Computed values

SrCu₂SiS₄ [I4̄2m], substitutional Sb on the Si site, site fraction 1/4 / PET-MAD-S 1.6 (machine-learned potential) / ΔE_sub 3.25 eV
Ti₃In [Pm3̄n], substitutional Cd on the In site, site fraction 1/8 / MS-PBEl (remark: doubtful: it includes the strain energy of another functional's geometry) / ΔE_sub 0.55 eV